Calculated properties

Compound  Functional  Remark  n-type Schottky barrier [eV]  p-type Schottky barrier [eV]
Cd/AlGaSb2(001) contact  r2SCAN with HSE06 band edges  this method failed a lab check: a barrier's change between two contacts on one III–V crystal; this method failed a lab check: a barrier's change between two nitrides or other such compounds on Si or Ge  0.664  0.184
TaN on InGaP2(110)  r2SCAN with HSE06 band edges  this method failed a lab check: a barrier's change between two contacts on one III–V crystal; this method failed a lab check: a barrier's change between two nitrides or other such compounds on Si or Ge  0.698  1.04
Mo(100) on Zr3GeO8(001)  r2SCAN+rVV10 with HSE06 band edges  this method failed a lab check: a barrier's change between two metals on one substrate  1.45  4.27
In(001) on AgIn5Se8(001)  r2SCAN+rVV10 with HSE06 band edges  this method failed a lab check: a barrier's change between two metals on one substrate  -0.172  1.35
P-3m1 Ni2In3(01-11) on F-43m InSb(100)  r2SCAN+rVV10 with HSE06 band edges  this method failed a lab check: a barrier's change between two metals on one substrate  -0.0574  0.146
Au/SiGe(100) contact  r2SCAN with HSE06 band edges  -  0.852  0.183
Pt(111) on ZnGeO3(0001)  r2SCAN+rVV10 with HSE06 band edges  this method failed a lab check: a barrier's change between two metals on one substrate  1.74  2.72
monolayer GeS on Tl(10-10)  r2SCAN+rVV10 with HSE06 band edges  this method failed a lab check: a barrier's change between two contacts, against spectra  0.719  1.68
Ti3InN(111) on AlInN2(100) [wurtzite (11-20)]  r2SCAN+rVV10 with HSE06 band edges  this method failed a lab check: a barrier's change between two metals on one substrate  0.518  2.00
Zr3Al3C5(0001) on Mg3NF3(100)  r2SCAN+rVV10 with HSE06 band edges  this method failed a lab check: a barrier's change between two metals on one substrate  3.35  2.13
P63/mmc Co(10-10) on P42/nmc ZrO2(001), fit 2  r2SCAN+rVV10 with HSE06 band edges  this method failed a lab check: a barrier's change between two metals on one substrate  1.47  4.22
VTc(110) on Si2N2O(110)  r2SCAN+rVV10 with HSE06 band edges  this method failed a lab check: a barrier's change between two metals on one substrate  3.82  2.83
LaSe(100) on Y2Ti2O7(100)  r2SCAN+rVV10 with HSE06 band edges  this method failed a lab check: a barrier's change between two metals on one substrate  0.357  4.14
Immm V3B4(001) on F-43m BN(110)  r2SCAN+rVV10 with HSE06 band edges  this method failed a lab check: a barrier's change between two metals on one substrate  3.07  2.72
MoN(10-10) on BeS(110)  r2SCAN+rVV10 with HSE06 band edges  this method failed a lab check: a barrier's change between two metals on one substrate  1.88  2.20
Al(100) on Lu2O3(110)  r2SCAN+rVV10 with HSE06 band edges  this method failed a lab check: a barrier's change between two metals on one substrate  1.09  4.63